crystal & space group & case & theory & remark & E − E(Pm ordering) [meV/atom] \\
\hline
MoW3Te8 & Cm & - & MACE-MPA-0 (machine-learned potential) & doubtful: it includes the strain energy of another functional's geometry & -0.088 \\
triclinic Co$_3$RuNi$_4$Si$_4$ & P$\bar{1}$, no. 2 & - & PBEsol & - & -1.576 \\
triclinic ordered MoS$_{0.5}$Se$_{1.5}$ & P$\bar{1}$, no. 2 & - & PET-OMat-S (machine-learned potential) & doubtful: it includes the strain energy of another functional's geometry & -1.290 \\
monoclinic ordered In$_{0.75}$Ga$_{0.25}$Te$_{0.25}$Se$_{0.5}$S$_{0.25}$ & Cm, no. 8 & Cm-ordered, unlike-pair fraction 50% & vdW-DF-cx & doubtful: it includes the strain energy of another functional's geometry & 5.034 \\
monoclinic MnFe$_5$CoGe & Cm, no. 8 & - & r2SCAN & doubtful & 29.08 \\
CsTlIn2ICl3 & Cm & - & HISS & doubtful: it includes the strain energy of another functional's geometry & -1.387 \\